Calculated properties

When KTlS (space group P21/m, No. 11) is calculated with PET-OMat-S+D3(BJ) (machine-learned potential), the bulk modulus B is 19 GPa. When InGaB2P3Sb (space group Cm, No. 8) is calculated with MACE-MPA-0 (machine-learned potential) (remark: doubtful: it relaxed to a cell whose proportions differ from the given one's by over 8%), the bulk modulus B is 73 GPa. When Sc4ZrN4 (space group I4/m, No. 87) is calculated with GGA-PBEsol, the bulk modulus B is 179 GPa. When ZrTaRu2 (space group P4/mmm, No. 123) is calculated with PET-OMat-S (machine-learned potential), the bulk modulus B is 197 GPa. When AlGa3Te4 (space group Pm-3m) is calculated with PET-MAD-S 1.6 (machine-learned potential), the bulk modulus B is 56 GPa. We ran PET-OMat-S (machine-learned potential) on SnSi5C6 (space group P3m1, No. 156) and found that its bulk modulus B is 183 GPa. When Co8Sn (space group I4/mmm, No. 139) is calculated with PET-OMat-S (machine-learned potential), the bulk modulus B is 162 GPa. When Mg4CuGa (space group I422, No. 97) is calculated with GGA-PBEsol, the bulk modulus B is 55 GPa. We ran MACE-MPA-0 (machine-learned potential) on SnHf2SiO8 (space group P2/m, No. 10) and found that its bulk modulus B is 198 GPa. When MgHgZn2Se4 (space group P-4m2, No. 115) is calculated with GGA-PBEsol, the bulk modulus B is 56 GPa. When Ga2Al2P3Sb (space group P3m1) is calculated with PET-OMAD-S (machine-learned potential), the bulk modulus B is 70 GPa. When RbLaSTe (space group R3m) is calculated with PET-MAD-S 1.6 (machine-learned potential), the bulk modulus B is 32 GPa. When chalcopyrite zinc silicon nitride is calculated with GGA-PBEsol, the bulk modulus B is 212 GPa. We ran PET-OMat-S (machine-learned potential) on MoRuRhSi (space group I4/mmm) and found that its bulk modulus B is 251 GPa. When In4AlSb5 (space group I-4m2, No. 119) is calculated with GGA-PBEsol, the bulk modulus B is 45 GPa. When Ru2CuAl3 (space group Cmmm, No. 65) is calculated with HSE, the bulk modulus B is 191 GPa.